Calculated properties

| Compound | Symmetry | Method | Result |
|---|---|---|---|
| Au5Al3 | P4/mmm | r²SCAN | states at Fermi level with spin-orbit coupling 0.23 per eV per atom |
| SnNb$_{14}$Sb | Cmmm | r²SCAN | states at Fermi level with spin-orbit coupling 0.86 per eV per atom |
| Pt$_{3}$PdNi$_{7}$ | P1 | r²SCAN | states at Fermi level with spin-orbit coupling 1.14 per eV per atom |
| Pt$_{2}$SrSbAs | P4/nmm | r²SCAN | states at Fermi level with spin-orbit coupling 0.55 per eV per atom |
| Bi$_{3}$La$_{6}$Sb$_{2}$Te | C2/m | r2SCAN+rVV10 | states at Fermi level with spin-orbit coupling 0.25 per eV per atom |
| Au$_{9}$Pd$_{4}$Sc$_{11}$ | Cmmm | r²SCAN | states at Fermi level with spin-orbit coupling 0.62 per eV per atom |
| La$_{3}$AsTe$_{2}$ | P$\bar{3}$m1 | r2SCAN+rVV10 | states at Fermi level with spin-orbit coupling 0.50 per eV per atom |
| UGdTe$_{4}$ | Imm2 | r2SCAN+rVV10 | states at Fermi level with spin-orbit coupling 0.54 per eV per atom |
| Cu$_{6}$Pd$_{12}$Hf | R$\bar{3}$ | r²SCAN | states at Fermi level with spin-orbit coupling 0.41 per eV per atom |
| Au$_{2}$Y$_{5}$Sb | I4/mcm | r²SCAN | states at Fermi level with spin-orbit coupling 0.83 per eV per atom |
| Zn$_{2}$AuHf$_{2}$ | P4/mbm | r²SCAN | states at Fermi level with spin-orbit coupling 0.46 per eV per atom |
| Mn$_{10}$HfSi$_{2}$ | Cmcm | r²SCAN | states at Fermi level with spin-orbit coupling 0.58 per eV per atom; cohesive energy with spin-orbit coupling 3.83 eV/atom |